Computed values

Calculations on the reaction Rh(acac)(CO)2* → Rh(acac)(CO)* + CO* on Rh(111) precovered with 3.8 CO per nm² (1.57 nm² cell, acac: acetylacetonate) with optB88-vdW//rev-vdW-DF2 (remark: the same calculation in rev-vdW-DF2 missed its lab check on clean surfaces' barriers) yield an activation barrier from the adsorbed reactant of 0.30 eV, an energy of the transition state relative to the gas-phase reactant of -3.28 eV and an energy of the transition state less that on the clean surface, both relative to the gas of -0.26 eV.
With RPBE//rev-vdW-DF2, we obtain for the reaction IrCp(CO)2* → Ir(cyclo[CCHCHCHCH])(CO)2* + H* on Ir(211) precovered with 7.7 NH per nm² (slab cell with a surface area of 1.82 nm²) an activation barrier from the adsorbed reactant of 1.05 eV, an energy of the transition state relative to the gas-phase reactant of 0.88 eV and an energy of the transition state less that on the clean surface, both relative to the gas of 2.89 eV.
With optB88-vdW//rev-vdW-DF2, we obtain for the reaction CH3C* → CH3* + C* on Al-terminated Ni2Al3(10-11) (remark: the same calculation in rev-vdW-DF2 missed its lab check) an activation barrier from the adsorbed reactant of 1.67 eV.
Calculations on the reaction SiH3N(CH3)2* → SiH2N(CH3)2* + H* on Mo/Si-terminated tetragonal MoSi2(110) with r2SCAN+rVV10//rev-vdW-DF2 (remark: the same calculation in rev-vdW-DF2 missed its lab check) yield an activation barrier from the adsorbed reactant of 0.25 eV and an energy of the transition state relative to the gas-phase reactant of -1.65 eV.
With optB88-vdW//rev-vdW-DF2, we obtain for CO_ad → C_ad + O_ad on Hf/N-terminated HfN(100) (remark: the same calculation in rev-vdW-DF2 missed its lab check; the barrier may be too low, as DFT didn't follow the whole path) an activation barrier from the adsorbed reactant of 0.84 eV and an energy of the transition state relative to the gas-phase reactant of -0.38 eV.
With RPBE//rev-vdW-DF2, we obtain for the surface reaction Ru(CO)2_ads → Ru(CO)_ads + CO_ads at the Al/Ru-terminated (110) surface of RuAl an activation barrier from the adsorbed reactant of 0.19 eV.
With rev-vdW-DF2, we obtain for the reaction SiH3CH3* → CH3* + SiH3* on Si-terminated IrSi(011) (axes b < a < c) precovered with 5.1 F per nm² (slab cell with a surface area of 1.57 nm²) (remark: this method missed its lab check on clean surfaces' barriers; it may split as it lands; the barrier may be too high, as the path starts above the reactants' lowest state; the surface itself rearranges; the layer rearranges into a higher form than its reference, and a lower one may exist) an activation barrier from the adsorbed reactant of 3.04 eV.
With optB88-vdW//rev-vdW-DF2, we obtain for the reaction Ru(CH2CHCH2)2(cod)* → Ru(CH2CHCH2)(CH2CCH2)(cod)* + H* on Ru(0001) precovered with 7.5 O per nm² (1.59 nm² cell, cod: 1,5-cyclooctadiene) (remark: the same calculation in rev-vdW-DF2 missed its lab check on clean surfaces' barriers) an activation barrier from the adsorbed reactant of 1.12 eV.
With optB88-vdW//rev-vdW-DF2, we obtain for the reaction Ni(CH2CHCH2)2* → Ni(CH2CHCH2)(CH2CHCH)* + H* on Al/Ni-terminated NiAl(110) precovered with 5.3 C2H5 per nm² (0.94 nm² cell) (remark: the same calculation in rev-vdW-DF2 missed its lab check on clean surfaces' barriers; the layer has a lower arrangement that the search missed; the layer rearranges into a higher form than its reference, and a lower one may exist) an activation barrier from the adsorbed reactant of 1.79 eV and an energy of the transition state relative to the gas-phase reactant of 1.23 eV.
Calculations on the reaction N2H4* → NH2NH* + H* on Mo(321) precovered with 2.7 CH2CHCH2 per nm² (1.11 nm² cell) with rev-vdW-DF2 (remark: this method missed its lab check on clean surfaces' barriers; the layer rearranges into a higher form than its reference, and a lower one may exist) yield an activation barrier from the adsorbed reactant of 0.42 eV.
Calculations on the reaction SiH3CH3* → CH3* + SiH3* on Si-terminated CoSi2(111) precovered with 4.0 (Cp) per nm² (slab cell with a surface area of 1.49 nm²) with rev-vdW-DF2 (remark: this method missed its lab check on clean surfaces' barriers; the layer has a lower arrangement that the search missed; the barrier may be too high, as the path starts above the reactants' lowest state; a structure isn't fully relaxed; the barrier may be too low, as DFT didn't follow the whole path) yield an activation barrier from the adsorbed reactant of 2.69 eV and an energy of the transition state relative to the gas-phase reactant of 2.34 eV.
With r2SCAN+rVV10//rev-vdW-DF2, we obtain for the reaction Ti(C6H6)2* → Ti(cyclo[CCHCHCHCHCH])(C6H6)* + H* on Si-terminated C54-TiSi2(111) precovered with 8.8 Cl per nm² (slab cell with a surface area of 1.82 nm²) (remark: the same calculation in rev-vdW-DF2 missed its lab check on clean surfaces' barriers; the surface itself rearranges; an adsorbed state may be short-lived; the layer has a lower arrangement that the search missed; the barrier may be far too high, as the path may not begin at the reactant's lowest pose; the layer rearranges into a higher form than its reference, and a lower one may exist; may include a further rebuilding of the surface; only an estimate, as no saddle converged) an activation barrier from the adsorbed reactant of 0.91 eV.
Calculations on the reaction Zr(CH3NCH2)(N(CH3)2)3* → Zr(N(CH3)2)3* + CH3NCH2* on Al-terminated D023-ZrAl3(110) with RPBE//rev-vdW-DF2 yield an activation barrier from the adsorbed reactant of 1.01 eV.
Calculations on SiCH3* → CH3* + Si* on Al/Cu-terminated θ-CuAl2(101) with rev-vdW-DF2 (remark: this method missed its lab check) yield an activation barrier from the adsorbed reactant of 0.92 eV.
Calculations on the reaction CH3C(CH2)O* → CH3C(CH)O* + H* on Pt(111) with r2SCAN+rVV10//rev-vdW-DF2 (remark: the same calculation in rev-vdW-DF2 missed its lab check) yield an activation barrier from the adsorbed reactant of 0.51 eV.
Calculations on SiH2I2* → SiHI2* + H* on Ni/Si-terminated NiSi(111) with 0.6 iPr-dad per nm² (1.54 nm² cell, iPr-dad: 1,4-diisopropyl-1,4-diazabutadiene) with rev-vdW-DF2 (remark: this method missed its lab check on clean surfaces' barriers; an adsorbed state may be short-lived; a lower path, on which other bonds change too, may exist; further bonds break past the saddle) yield an activation barrier from the adsorbed reactant of 1.18 eV.